{"compound": "Cs2WClBr5", "space_group": "I4mm, No. 107", "system": "substitutional Rb on the Cs site, 1 in every 8 substituted", "method": "optB88-vdW", "density of electronic states g(E) within roughly 0.4 eV on either side of the Fermi level [states/eV per atom]": 0.846}
{"compound": "(11-20) NaLi2LaP2 surface", "space_group": "P-3m1, No. 164", "system": "8.6 Å thick", "method": "r2SCAN+SOC", "remark": "doubtful: it includes the strain energy of another functional's geometry", "specific surface energy [J m-2]": 0.91}
{"compound": "Cu2HgSnS4", "space_group": "I-42m", "system": "Zn substituting for Hg, 1 in 4", "method": "r2SCAN", "theoretical HOMO-LUMO energy gap ΔEHL [eV]": 0.099}
{"compound": "BaSi2", "space_group": "P4332, No. 212", "system": "neutral interstitial N, 24-atom supercell, Si-rich conditions", "method": "PBEsol", "remark": "doubtful", "defect formation energy [eV]": -0.75}
{"compound": "TaMoS2Se2", "space_group": "P2/m, No. 10", "system": "nanosheet, number of layers: 2", "method": "LDA", "theoretical energy band gap [eV]": 0.00}
{"compound": "Ni", "space_group": "R-3m, No. 166", "system": "neutral Ni interstitial, 27-atom host supercell, chemical potentials taken from the elemental phases", "method": "HISS", "remark": "doubtful: it includes the strain energy of another functional's geometry", "defect formation energy [eV]": 5.53}
{"compound": "(010) Ag2Te3S surface", "space_group": "Cc, No. 9", "system": "18.1 Å thick", "method": "WC", "work function [eV]": 4.24}
{"compound": "(10-10) Hf6Sn2Ge surface", "space_group": "P-62m, No. 189", "system": "6.5 Å thick", "method": "SG4", "work function [eV]": 4.00}
{"compound": "Mg4PdAg2Sn", "space_group": "R-3m, No. 166", "system": "neutral Sn on the Mg site (14-fold site), 32-atom simulation cell", "method": "PBEsol", "density of electronic states g(E) within roughly 0.4 eV on either side of the Fermi level [states/eV per atom]": 0.297}
{"compound": "Rb2MnBr4", "space_group": "I4/mmm, No. 139", "system": "substitutional Ba on the Rb site, 1 in every 8 substituted", "method": "PET-OMat-S (machine-learned potential)", "energy of substitution [eV]": -0.71}
{"compound": "Sc2AuAg3", "space_group": "P4mm, No. 99", "system": "substitutional Cd on the Ag site (next to 5 Ag and 5 Sc), 1 in every 12 substituted", "method": "r2SCAN+rVV10", "density of electronic states g(E) within roughly 0.4 eV on either side of the Fermi level [states/eV per atom]": 0.350}
{"compound": "HgGaAlS3Se", "space_group": "P1, No. 1", "method": "HSE06", "theoretical widest band gap in the vicinity of the Fermi level [eV]": 2.580, "theoretical HOMO-LUMO energy gap ΔEHL [eV]": 2.580}
{"compound": "RhSbO4", "space_group": "I41md, No. 109", "method": "HSE06", "theoretical energy band gap [eV]": 1.98}
{"compound": "(10-11) HfCu2 surface", "space_group": "P6/mmm, No. 191", "system": "15.6 Å thick", "method": "MACE-MPA-0 (machine-learned potential)", "specific surface energy [J m-2]": 1.46}
{"compound": "Ba5As2", "space_group": "C2/c, No. 15", "system": "substitutional Sr on the Ba site (4-fold site), Sr doping level: 10%", "method": "HSE06", "density of electronic states g(E) within roughly 0.4 eV on either side of the Fermi level [states/eV per atom]": 0.702}
{"compound": "Fe5Al6", "space_group": "Immm", "method": "PET-OMat-S (machine-learned potential)", "lowest ω_opt(Γ) (< 0 if imaginary) [cm⁻¹]": 124.3}